DFT results

formula  symmetry  functional  result
Pt8NbTa2  C2/m, no. 12  r2SCAN  N(E_F) with SOC 0.38 per eV per atom; cohesive energy including spin-orbit coupling 6.37 eV atom⁻¹
In2GaBi  P21/m  r2SCAN+rVV10  formation energy 0.06 eV atom⁻¹
BiSeI  P21/m  r2SCAN+rVV10 shifted to the HSE06 gap  RI (long-wavelength limit) 3.00; high-frequency dielectric constant ε_∞ 8.99; refractive index at 589 nm 3.53; long-wavelength birefringence 0.223; birefringence at 589 nm 0.363; lowest photon energy with direct absorption coefficient α_dir ≥ 1 μm⁻¹ 2.26 eV
SnCdTl2Te4  I-42m, no. 121  r2SCAN+rVV10  main component V_zz of the EFG tensor at Tl -4.20 ×10²¹ V/m²; η_Q(Tl) 0.32; main component V_zz of the EFG tensor at Cd -1.92 ×10²¹ V/m²; η_Q(Cd) 0.00; main component V_zz of the EFG tensor at Sn 0.33 ×10²¹ V/m²; η_Q(Sn) 0.00
V3SnO8  Cm, no. 8  HSE06  computed bandgap energy 1.34 eV
Ga4ZnPd3Sr2  P-4m2, no. 115  r2SCAN  size of the Zn NMR quadrupolar coupling C_Q 2.76 MHz; max. NQR freq. (Zn) 0.827 MHz
Pd3NiSr2As4  P-4m2, no. 115  r2SCAN  width of the hyperbolic region 0.00 eV; ⟨ε_2^inter⟩ (800–2500 nm) 34
Y5ON4  Immm, no. 71  r2SCAN  plasma frequency ω_p 4.01 eV; root-mean-square Fermi velocity 8.20 ×10⁵ m/s; figure of merit ρ_0λ 25.4 ×10⁻¹⁶ Ω m²; ω_p,min 3.52 eV; largest principal plasma frequency 4.35 eV; product of resistivity and electron mean free path along the most favourable axis 21.5 ×10⁻¹⁶ Ω m²
Y6SiSe5  C2/m, no. 12  r2SCAN  plasma frequency ω_p 4.09 eV; root-mean-square Fermi velocity 6.32 ×10⁵ m/s; figure of merit ρ_0λ 19.5 ×10⁻¹⁶ Ω m²; ω_p,min 3.85 eV; largest principal plasma frequency 4.27 eV; product of resistivity and electron mean free path along the most favourable axis 18.2 ×10⁻¹⁶ Ω m²
Cu2GeF8  C2/m  r2SCAN+rVV10  closest Ge–F contact distance 1.80 Å; closest Cu–F contact distance 1.85 Å
AuIrMg2  Fm-3m, no. 225  r2SCAN  imaginary part of the interband dielectric function at 3 eV 9.6; imaginary part of the interband dielectric function at 5 eV 3.7
Sr2PtSn  P21/m  r2SCAN  5d orbital population per Pt atom (occupied states) 9.4; band center ε_5d − E_F of occupied Pt states -2.81 eV; 5s orbital population per Sn atom (occupied states) 1.6; band center ε_5s − E_F of occupied Sn states -7.38 eV; 5p orbital population per Sn atom (occupied states) 3.8; band center ε_5p − E_F of occupied Sn states -1.89 eV
GaIr6Ru  P4/mmm, no. 123  r2SCAN  4p orbital population per Ga atom (occupied states) 2.3; band center ε_4p − E_F of occupied Ga states -4.97 eV
AsN2H6  P-1, no. 2  r2SCAN+rVV10  conduction-band density-of-states effective mass 1.9 m_0; effective DOS N_c (T = 300 K) 6.8e+19 per cm³; energy separation to the next conduction band 2.98 eV; hole mass 0.27 m_0; hole DOS effective mass 3.1 m_0; effective valence band density of states (300 K) 1.4e+20 per cm³
Y5Al4  P21/c  r2SCAN  shear modulus μ 27.9 GPa; elastic modulus 72.2 GPa; Poisson's ratio σ 0.30; density 3.84 g/cm3; incompressibility K 58.1 GPa; A_U 0.67
ZrBi6O12  R-3, no. 148  r2SCAN  density 8.78 g/cm3
CaSr2BaS4  P2/m, no. 10  r2SCAN+rVV10  size of the Ca NMR quadrupolar coupling C_Q 0.349 MHz; max. NQR freq. (Ca) 0.073 MHz
BiRb4H  Cmcm, no. 63  r2SCAN+rVV10  energy above hull (E_hull) 17 meV/atom; atomisation energy per atom 1.76 eV atom⁻¹; density 3.88 g/cm3; formation energy with SOC -0.389 eV atom⁻¹
Na3PmDy2Te6  C2/m  r2SCAN+rVV10  cell volume per atom 31.4 A^3/atom
CuHgPdO4  Imma  r2SCAN  effective electron mass in the c direction 0.33 m_0; electron m* (∥ a) 0.39 m_0; electron effective mass along b 0.77 m_0
Al6Cu4La  P-6m2, no. 187  r2SCAN  mean La Bader volume 22.0 Å³; mean Cu Bader volume 22.2 Å³; mean Al Bader volume 10.6 Å³
Ga2Zn7Ag2  C2/m, no. 12  r2SCAN  reflectance at a wavelength of 450 nm 75 %; reflectance at a wavelength of 550 nm 75 %; reflectance at a wavelength of 633 nm 75 %; reflectance at a wavelength of 650 nm 75 %
Cu2PbKBr6  P1, no. 1  r2SCAN+rVV10  closest Cu–Br contact distance 2.43 Å; closest Pb–Br contact distance 2.98 Å; closest K–Br contact distance 3.15 Å
BiCaBa2O5  Cmc21, no. 36  r2SCAN  ratio of absorption cross-section to particle volume for a small sphere suspended in water at wavelengths of 400 to 700 nm 2.9 μm²/μm³; ratio of absorption cross-section to particle volume for a small sphere suspended in water at wavelengths of 700 to 1350 nm 7.0 μm²/μm³